## 2H-MoSe₂ (P63/mmc) substitutionally doped with tantalum to 3.2×10²⁰ cm⁻³ (2% of the molybdenum sites), bulk layered structure, periodically repeated neutral impurities, r2SCAN+rVV10 lattice of the pure host, spin-orbit coupling not included
LAK on r²SCAN+rVV10 geometries results
remark: the same calculation in HSE06 missed its lab check
computed Eg(doped) − Eg(undoped), taken between host-like band edges: -0.023 eV

## perovskite phase of CaZrO₃, film orientation: (001), biaxial strain: -3%, space group: P21/m, axes: pseudocubic with a ≤ b, single domain, fixed strain, 0 K
LDA results
remark: not checked against measurements
cross-plane relative permittivity εr from the D–E chord between ±1 MV/cm: 37.7
out-of-plane polarization change ΔP⊥ under an applied field of 1 MV/cm: 3.25 μC cm⁻²
stored energy density U (E = 1 MV/cm, out of plane): 1.61 J/cm³

## hydroxylated (101) surface of α-cristobalite SiO₂, 4.9 OH nm⁻², all single silanols, reaction O-H* + SiH4 → O-SiH3* + H2 (first ligand exchange), cell cross-section 1.63 nm² parallel to the surface
transition-state theory on ωB97M-V//r²SCAN+rVV10 with a CCSD(T) cluster correction results
remark: r2SCAN+rVV10 missed its lab check on barriers
log10 of the rate coefficient in s⁻¹ for crossing the barrier out of the adsorbed state at 300 °C: -4.3
log10 of the rate coefficient in s⁻¹ for crossing the barrier out of the adsorbed state at 400 °C: -2.1

## Ge(100)-(2×1), with one Cl on each dimer atom, etch step (*Ge)2GeCl2 + HCl(g) → (*Ge)GeCl3 + *GeH (HCl breaking the Ge-Ge back bond; once the site has reacted with 1 Cl2), 1.28 nm² cell
r²SCAN+rVV10 results
remark: includes the strain of a crowded layer
interatomic Ge-Cl distance in the activated complex (bond made by the reaction): 2.53 Å
interatomic Ge-H distance in the activated complex (bond made by the reaction): 2.53 Å
interatomic Cl-H distance in the activated complex (bond cleaved by the reaction): 1.32 Å
r‡(Ge-Ge), bond cleaved in the reaction: 3.73 Å
lower limit of the imaginary vibrational frequency at the transition state: 255 cm-1

## gaseous Ta(OMe), name: methoxotantalum
ωB97M-V//ωB97X-D3(BJ) results
proportion of Ta 5d character in the extra electron's orbital in the optimised anion structure: 85 %
excess-electron orbital weight outside the occupied free-atom shells (relaxed anion): 11 %
root-mean-square (RMS) radius of the orbital occupied by the extra electron in the geometry-optimized anion: 1.7 Å

## the reaction CH3N(C)CH3* → CH3N(C)CH2* + H* on Rh(111)
r²SCAN+rVV10//rev-vdW-DF2 results
remark: the same calculation in rev-vdW-DF2 missed its lab check; the slab's lower magnetic state isn't used
activation energy (Ea) relative to the adsorbed reactant state: 1.16 eV

## amorphous indium gallium oxide with an atomic In:Ga ratio of 1:5, 108 O atoms, pristine structure from quench run 1
r²SCAN with semicore states results
remark: such values missed their lab check; a learned potential made the glass
all-site mean magnitude of C_Q (e²qQ/h) for ¹⁷O: 4.80 MHz
average absolute ¹⁷O NQCC (C_Q) across the 91 sites bonded to 3 metal cations: 5.20 MHz
average absolute ¹⁷O NQCC (C_Q) across the 16 sites bonded to 4 metal cations: 2.50 MHz

## gaseous SnH(OH)3⁺, doublet, cation of: hydridotrihydroxotin
ωB97X-D3(BJ) results
zero-point energy correction: 1.273 eV
lowest harmonic vibrational frequency: 133 cm-1
highest harmonic frequency ω_max: 3858 cm-1

## Mo [Im-3m], adsorbed atomic Cl on the (110) surface, unreconstructed, with the step along [1-11], on the vicinal (5 4 -1) surface with terraces 11.5 Å wide, one Cl per 8.1 Å of step, with Cl at the step, bonded to 2 Mo of the step's edge
PBEsol results
height relative to the unrelaxed step edge: 1.66 Å
lateral position relative to the bulk-terminated step edge (lower-terrace side positive): 0.84 Å
shortest Cl-Mo interatomic distance: 2.42 Å

## the aqueous half-reaction [MoCl3(OH)(H2O)2] + H⁺ + e⁻ ⇌ [MoCl3(H2O)3]
r²SCAN-D4/SMD//B3LYP-D4 with no outer waters results
remark: the same calculation in ωB97M-V/SMD missed its lab check; the method's mean absolute error on like measurements is 0.26 V
standard reduction potential E° versus the standard hydrogen electrode: 0.13 V

## gaseous Mo(allyl)⁺, quintet, cation of: (allyl)molybdenum
ωB97X-D3(BJ) results
Hirshfeld charge on Mo: 0.82 e
net Hirshfeld charge on the allyl ligand: 0.18 e
Hirshfeld spin population ρ_spin(Mo): 3.80
Hirshfeld spin population on the allyl ligand: 0.20

## fluorinated wz-ZnO(0001) (initially 5.6 μ-F/nm²) with 5.5 O/nm² replaced at 2 F per O, simulation cell with a 1.08 nm² cross-section parallel to the surface
rev-vdW-DF2//r²SCAN+rVV10 results
remark: the polar slab has an unscreened field
change in vacuum level on surface modification, aligned to the potential in the slab interior: 0.88 eV

## pristine copper (111) substrate, Cl atom (bonded to 3 Cu of the surface; one of 2 alike) of reacted InCl3 (split into ClIn (on Cu) and 2 × Cl (on Cu)), surface coverage 1.14 nm⁻²
RPBE ΔSCF on r²SCAN+rVV10 geometries results
remark: its lab check passed, but had no case like this; other products may be lower
Cl 2p3/2 BE (vs. EF, one-point calibration to experiment): 198.33 eV

## ordinary Al–O bond in the vicinity of the interface of amorphous Al₂O₃ on amorphous SiO₂, 0.6 Å into the amorphous Al2O3 from interface 1, total charge 0, reaction: Al-O + H2O → Al-OH + H-O
RPBE results
remark: one path at one site in one model; the bonds that change differ from those named; an end point may not be fully relaxed; the path dips below its end; not checked against measurements
final-state energy on the reaction path, measured from the unreacted neutral site and isolated H₂O: 0.47 eV

## aqueous cleavage of the Si-F bond of Si(OSiH3)3-F (a cluster model of fluorinated SiO2) by OH⁻, associative pathway, 3 additional explicit waters, etchant concentration 1 mol/L
ωB97M-V/SMD//B3LYP-D4 results
remark: this method missed its lab check; rough, as its top isn't a saddle
ΔG‡ at 25 °C (maximum rise in G from the reactants or any prior minimum): 42.8 kJ/mol
common logarithm of the transition-state theory (TST) rate per bond per second in 1 molar etchant at 25 °C: 5.3
log_10 of the per-bond second-order Eyring rate constant (M⁻¹ s⁻¹) at 25 °C in the dilute limit: 5.3

## gas-phase ion-pair formation e⁻ + TiCl4(NCMe) → TiCl4⁻ + MeCN⁺ + e⁻, NCMe: acetonitrile
ωB97M-V//ωB97X-D3(BJ) results
remark: not checked against measurements
thermodynamic energy threshold E_thr at 0 K: 9.13 eV

## pristine ruthenium (0001) substrate, surface Ru atom (bonded to 9 Ru, and to C and Al of the adsorbate; 0.1 Å above the adsorbate-free surface's top heavy atom; one of 2 alike) beside intact adsorbed AlEt3, surface coverage 0.99 nm⁻²
RPBE ΔSCF on r²SCAN+rVV10 geometries results
remark: its lab check passed, but had no case like this; partly dissociated, with a bond stretched by over 18%
Ru 3d5/2 BE (vs. EF, one-point calibration to experiment): 279.75 eV
Ru 3d5/2 chemical shift referenced to the substrate's own Ru 3d5/2 line: -0.25 eV

## gas-phase reaction AsBr3 + NH3 → AsBr2(NH2) + HBr
ωB97M(2)//PBE0-D3(BJ) results
remark: not checked against measurements; the saddle lies below the separated products; the barrier from the reactants' complex may be much higher
Δ‡H (one step, 298 K, from separated reactants): 38.1 kJ/mol

## wurtzite ZnO alloyed with Be at 8.33% of the cation sites, (0001)-oriented film at -2% biaxial strain, single Zn₄₄Be₄O₄₈ special quasirandom structure
PBEsol results
remark: not checked against measurements
√(C33^D/ρ): 6.91 km s⁻¹

## gallium nitride (GaN), Pb-for-Ga substitution (Pb_Ga), charge +1, defect conc. 1E20 cm-3, w/o free-carrier scattering
HSE06 (partly with r²SCAN force constants) + T-matrix and Boltzmann transport results
remark: the same calculation in r2SCAN missed its lab check on dopants that give free carriers; from a small supercell, whose images affect the defect strongly
average phonon-defect scattering rate at 1 THz due to the mass difference only: 0.20 ns⁻¹
average phonon-defect scattering rate at 1.5 THz due to the mass difference only: 1.3 ns⁻¹
average phonon-defect scattering rate at 2 THz due to the mass difference only: 6.0 ns⁻¹
average phonon-defect scattering rate at 3 THz due to the mass difference only: 130 ns⁻¹
average phonon-defect scattering rate at 4 THz due to the mass difference only: 78 ns⁻¹
average phonon-defect scattering rate at 6 THz due to the mass difference only: 35 ns⁻¹

## gas-phase reaction SnBr2 → SnBr + Br
a collision-limit estimate on r²SCAN-D4//PBE0-D3(BJ) results
remark: not checked against measurements; spin-orbit coupling is treated only roughly
log10 of an upper bound on the high-pressure rate constant in s⁻¹ at 200 °C: -20.5
log10 of an upper bound on the high-pressure rate constant in s⁻¹ at 300 °C: -14.2
log10 of an upper bound on the high-pressure rate constant in s⁻¹ at 400 °C: -9.8

## rupture of the silicon–silicon bond in a SiH(SiH₃)₂-SiH₃ cluster representing silicon by HF together with H₃O⁺ in aqueous medium, microsolvated by 3 additional H2O, c(preassociated etchant) = 1 mol/L, associative path
ωB97M-V/SMD//B3LYP-D4 results
remark: this method missed its lab check; the change with temperature is unreliable
ΔG‡ at 80 °C (maximum rise in G from the reactants or any prior minimum): 155.2 kJ/mol
log10 of the Eyring rate constant per bond (s⁻¹) at 80 °C and 1 M preassociated etchant: -10.1

## copper dialuminide (CuAl₂) [I4/mcm, No. 140], W-for-Al substitution (W_Al), element-rich limits at μi = μi(pure element) or where a vacancy formation energy reaches zero, other compounds neglected
RPBE on r²SCAN geometries results
remark: not checked against measurements
E_sol(W), Cu-rich, μ_W = E_bulk(W): 1.15 eV
E_sol(W), Al-rich, μ_W = E_bulk(W): 1.37 eV

## Y5Al3C4 [P4/mbm], r2SCAN structure
HSE06 + Boltzmann transport with a constant mean free path results
remark: the same calculation in r2SCAN missed its lab check
normal Hall coefficient at 295 K (low field along a, negative for n-type conduction): -4.15 ×10⁻¹⁰ m³/C
initial slope dρ_H/dB of the ordinary Hall resistivity at 295 K for B ∥ c (negative if electron-like): -14.5 ×10⁻¹⁰ m³/C
ordinary ⟨RH⟩ (295 K, B → 0, orientation average): -7.61 ×10⁻¹⁰ m³/C